Calculations on nitrogen substituting for oxygen in amorphous indium gallium oxide with In:Ga = 1:1 (at an O site originally bonded to Ga at 1.82 Å, In at 2.03 Å, Ga at 2.11 Å, Fermi level at the conduction band minimum, against ½N2 and ½O2) with r²SCAN (remark: a learned potential made the glass; not checked against measurements, and a related check on crystals missed; one site in one model) yield a formation energy (charge +1) of 5.01 eV.
Calculations on Zr(cyclo[CCHCHCHCH])(N(CH3)2)3 adsorbed on Si-terminated ZrSi2(021) (axes c < a < b) with RPBE//rev-vdW-DF2 (remark: the same calculation in rev-vdW-DF2 missed its lab check; some starts fell apart, so it may be short-lived) yield a formation energy (against Zr(s), CH4(g), NH3(g) and H2(g)) of 11.93 eV.